When Ir5 Ru1 (P4/mmm) is calculated with DFT-r2SCAN, the bare plasma frequency ω_pl is 9.52 eV, the square root of the mean-square Fermi velocity is 7.61 ×10⁵ m/s, the resistivity–mean free path product (ρλ) is 4.32 ×10⁻¹⁶ Ω m², the minimum plasma energy ħω_p is 8.66 eV, the largest intraband plasma frequency is 9.92 eV and the resistivity × MFP along the best axis is 3.95 ×10⁻¹⁶ Ω m². We ran DFT-r2SCAN on Au5 Ca8 Pd1 (I4̄) and found that its bare plasma frequency ω_pl is 2.86 eV, its square root of the mean-square Fermi velocity is 3.65 ×10⁵ m/s, its resistivity–mean free path product (ρλ) is 24.0 ×10⁻¹⁶ Ω m², its minimum plasma energy ħω_p is 2.70 eV, its largest intraband plasma frequency is 2.93 eV and its resistivity × MFP along the best axis is 23.1 ×10⁻¹⁶ Ω m².